* C (Fd-3m), Mg on C's site next to interstitial H, charge +1, spin 1, about C3v symmetry, nucleus: C with 4 C at 1.52 to 1.55 Å, 2.28 Å from the atom with the most spin, mean of 6 alike: HSE06 carbon-13 contact hyperfine coupling 13.4 MHz, b(¹³C) (where A∥ = a + 2b) 2.77 MHz, spin-up minus spin-down electron count in the atom's Voronoi cell 0.039 electrons, site-projected net spin of s character (PAW sphere) 0.004 electrons, integrated p spin density inside the atomic PAW sphere 0.026 electrons
* HfZrO$_{4}$ (Pc), C$_{O}$–W$_{Hf}$ pair, polar orthorhombic phase, Hf and Zr in alternate (001) planes, charge -1, spin 1/2, on the O site with 1 Hf and 2 Zr at a mean 2.11 Å, about C1 symmetry, nucleus: C with 1 W at 1.79 Å and 2 Zr at 2.15 to 2.22 Å, part of the defect, 1.79 Å from the atom with the most spin: DD-PBE0 on HSE06 geometries carbon-13 contact hyperfine coupling -12.7 MHz, b(¹³C) (where A∥ = a + 2b) 4.44 MHz, spin-up minus spin-down electron count in the atom's Voronoi cell -0.061 electrons
* β-SiC, Au$_{Si}$, 3C polytype, charge -1, spin 1, about C3v symmetry, nucleus: C with 3 Si at 1.81 to 1.82 Å and 1 Au at 2.11 Å, 2.11 Å from the atom with the most spin: r2SCAN on HSE06 geometries (remark: the ground state is unsure; in a test radical the isotropic part was over 25% off the all-electron value) carbon-13 contact hyperfine coupling -2.30 MHz, b(¹³C) (where A∥ = a + 2b) -1.49 MHz
* beta-Si$_{3}$N$_{4}$, C$_{Si}$–Hf$_{Si}$ pair, charge -1, spin 1/2, about Cs symmetry, nucleus: C with 3 N at 1.38 to 1.46 Å, part of the defect and with the most spin: PBEsol on HSE06 geometries carbon-13 contact hyperfine coupling 96.9 MHz, b(¹³C) (where A∥ = a + 2b) 64.5 MHz, spin-up minus spin-down electron count in the atom's Voronoi cell 0.544 electrons
* AlN, C$_{N}$–Zn$_{Al}$ pair, charge -1, spin 1/2, about C3v symmetry, nucleus: C with 3 Al at 1.91 Å and 1 Zn at 2.12 Å, part of the defect and with the most spin: PBEsol on HSE06 geometries carbon-13 contact hyperfine coupling 28.2 MHz, b(¹³C) (where A∥ = a + 2b) 45.1 MHz, spin-up minus spin-down electron count in the atom's Voronoi cell 0.517 electrons